Computed values

## Zn$_7$CdS$_7$Se in P3m1
HSE06 results
strong-absorption onset (α = 10 μm⁻¹): 3.964 eV
reflectance at 589 nm: 17.52 %
optical constant n at 589 nm: 2.438
absorption index k at 589 nm: 0.057
optical constant n at 193 nm: 3.124
absorption index k at 193 nm: 1.284

## CoNiW2P4 in P-3m1, at 3 GPa
LAK results
DOS near E$_F$ (about ±0.2 eV): 0.297 states/eV per atom

## β-KrF$_2$, at a pressure of 2 GPa
rev-vdW-DF2 results
electron effective mass m*: 0.93 m0

## CaAg$_2$Br$_4$ in C2/m
PET-OMAD-S (machine-learned potential) results
bulk modulus: 22 GPa

## Ag$_2$CaS$_4$ in I4$_1$/a
optPBE-vdW results
calculated electronic band gap: 0.00 eV

## RuP in Pnma, at 12 GPa
PBEsol+DMFT results
largest long-lived d-shell local moment in the paramagnetic state: 0.131 μ_B
largest instantaneous d-shell magnetic moment: 1.444 μ_B
quasiparticle mass renormalization: 1.199

## Ru$_3$CoMn$_2$Ca$_3$As$_6$ in F222
r²SCAN results
remark: doubtful: it includes the strain energy of another functional's geometry
formation energy: -0.65 eV per atom

## Sn2Zn3Se2Te3 in Imm2
HSEsol results
calculated electronic band gap: 0.00 eV